First-principles data

Task: estimate the HSE06, with a core hole and no reference result for orthorhombic GaTa3O9 [No. 26].
Answer: average O 1s binding energy (HSE06, core hole) 526.81 eV

Task: estimate the HSE06, with a core hole and no reference result for orthorhombic Cs2CeO3 [No. 36].
Answer: average O 1s binding energy (HSE06, core hole) 525.78 eV